{"formula": "tetragonal magnesium indium aluminum selenide MgInAlSe4", "sg": "No. 82", "case": "Ge atom occupying an Al lattice site, 1 out of 8", "xc": "r2SCAN", "unit-cell parameter a [Å]": 5.926, "unit cell dimension c [Å]": 11.00, "⟨dNN⟩ (dopant site, 4-fold coordination) [Å]": 2.534, "lattice volume change on a per-atom basis [%]": 0.368}
{"formula": "tetragonal calcium silver zinc silicide CaAgZnSi2", "sg": "No. 119", "xc": "r2SCAN", "unit-cell parameter a [Å]": 4.186, "unit cell dimension c [Å]": 10.50}
{"formula": "monoclinic magnesium beryllium sulfide MgBe2S3", "sg": "No. 9", "xc": "HSE06", "unit-cell parameter a [Å]": 6.246, "b lattice parameter [Å]": 10.95, "unit cell dimension c [Å]": 6.184, "ρ_calc [g cm⁻³]": 2.292, "average nearest-neighbor distance [Å]": 2.154, "lattice angle β of the conventional cell [degrees]": 108.3}
{"formula": "tetragonal Pt-Al compound PtAl8", "sg": "No. 139", "xc": "r2SCAN", "unit-cell parameter a [Å]": 8.400, "unit cell dimension c [Å]": 3.950}
{"formula": "monoclinic As3 Ga1 In5 P3", "sg": "No. 6", "case": "Cd atom occupying an In lattice site (site 2 of 5), 1 out of 10", "xc": "r2SCAN", "unit-cell parameter a [Å]": 7.258, "b lattice parameter [Å]": 4.152, "unit cell dimension c [Å]": 10.36, "⟨dNN⟩ (dopant site, 4-fold coordination) [Å]": 2.591, "lattice volume change on a per-atom basis [%]": -0.355}
{"formula": "monoclinic Al2 As1 In3 N4", "sg": "No. 8", "case": "Pb atom occupying an Al lattice site (next to 1 N), 1 out of 6", "xc": "r2SCAN", "unit-cell parameter a [Å]": 6.150, "b lattice parameter [Å]": 3.551, "unit cell dimension c [Å]": 14.92, "average distance from the impurity site to its closest neighbour [Å]": 2.222, "lattice volume change on a per-atom basis [%]": 3.124}
{"formula": "monoclinic Al1 Ga1 S2 Se1", "sg": "No. 8", "xc": "r2SCAN", "unit-cell parameter a [Å]": 12.43, "b lattice parameter [Å]": 3.753, "unit cell dimension c [Å]": 5.477}
{"formula": "triclinic Ge3 I5 La6", "sg": "No. 2", "case": "Te atom occupying an I lattice site (site 2 of 3), 1 out of 10", "xc": "r2SCAN", "unit-cell parameter a [Å]": 4.482, "b lattice parameter [Å]": 10.06, "unit cell dimension c [Å]": 12.13, "⟨dNN⟩ (dopant site, 3-fold coordination) [Å]": 3.152, "lattice volume change on a per-atom basis [%]": 0.420}